crystal	case	functional	I-Si-I angle [degrees]
gaseous SiClBrI2	name: bromochlorodiiodosilane	ωB97X-D3(BJ)	110
gaseous SiClBrI2⁻	doublet, anion of: bromochlorodiiodosilane	ωB97X-D3(BJ)	147